With r2SCAN+rVV10, we obtain for gamma-SeO2 an elastic modulus c11 of 146 GPa, an elastic modulus c12 of 13.9 GPa, an elastic modulus c13 of 8.7 GPa, an elastic modulus c22 of 55.3 GPa, an elastic modulus c23 of 22.7 GPa and an elastic modulus c33 of 31.3 GPa. With r2SCAN+U+rVV10, we obtain for C8H16Mn3N6O16 [P-1] an elastic modulus c24 of -1.3 GPa, an elastic modulus c25 of 0.7 GPa, an elastic modulus c26 of -10.2 GPa, an elastic modulus c34 of -16.1 GPa, an elastic modulus c35 of -3.1 GPa and an elastic modulus c36 of -8.5 GPa. With r2SCAN+rVV10, we obtain for Zn4MnTe5 [Cm] an elastic modulus c44 of 25.9 GPa, an elastic modulus c55 of 21.8 GPa, an elastic modulus c66 of 16.5 GPa, an elastic modulus c15 of 2.5 GPa, an elastic modulus c25 of 5.8 GPa and an elastic modulus c35 of -8.2 GPa. With DFT (r2SCAN), we obtain for La3 Si4 Zn4 [Immm] an elastic modulus c11 of 175 GPa, an elastic modulus c12 of 47.3 GPa, an elastic modulus c13 of 48.3 GPa, an elastic modulus c22 of 128 GPa, an elastic modulus c23 of 60.4 GPa and an elastic modulus c33 of 165 GPa. With DFT (r2SCAN), we obtain for Ca1 Mo1 N3 [C2/m] an elastic modulus c46 of 22.3 GPa. With DFT (r2SCAN), we obtain for La3 Mg2 Zn9 [Immm] an elastic modulus c44 of 35.7 GPa, an elastic modulus c55 of 20.1 GPa and an elastic modulus c66 of 38.4 GPa. Calculations on C6H13CdNO9 [P21] with r2SCAN+rVV10 yield an elastic modulus c46 of -2.9 GPa. Calculations on Sc2Mn2Ge2C [C2/m] with DFT (r2SCAN) yield an elastic modulus c46 of 3.6 GPa. Calculations on ordered Mg0.25Zn0.75Ag [P4/mmm] with DFT (r2SCAN) yield an elastic modulus c11 of 158 GPa, an elastic modulus c12 of 40.3 GPa, an elastic modulus c13 of 92.8 GPa, an elastic modulus c33 of 98.8 GPa, an elastic modulus c44 of 63.6 GPa and an elastic modulus c66 of 12.2 GPa. With r2SCAN+rVV10, we obtain for C16H28N2O5 [P1] an elastic modulus c44 of 5.1 GPa, an elastic modulus c55 of 14.2 GPa, an elastic modulus c66 of 6.8 GPa, an elastic modulus c14 of -1.5 GPa, an elastic modulus c15 of -4.2 GPa and an elastic modulus c16 of 2.8 GPa. With DFT (r2SCAN), we obtain for Mg2Pt2Zn3 [C2/m] an elastic modulus c11 of 111 GPa, an elastic modulus c12 of 82.1 GPa, an elastic modulus c13 of 66.8 GPa, an elastic modulus c22 of 158 GPa, an elastic modulus c23 of 101 GPa and an elastic modulus c33 of 122 GPa. Calculations on La8As5P [I-4] with r2SCAN+rVV10 yield an elastic modulus c11 of 130 GPa, an elastic modulus c12 of 42.7 GPa, an elastic modulus c13 of 37.4 GPa, an elastic modulus c33 of 125 GPa, an elastic modulus c44 of 28.8 GPa and an elastic modulus c66 of 30.3 GPa.